Q: What does SevenNet-l3i5 (machine-learned potential) give for a neutral arsenic-site vacancy (site 6 of 6) in Al₇PAs₆ [R3m] (42-atom cell, from the pure elements)?
A: The energy of formation is 3.54 eV.

Q: What does PET-OMat-S (machine-learned potential) give for a NiBaO₃(112̄0) slab [P6₃mc] (8.4 Å film)?
A: The specific surface energy is 0.90 J/m².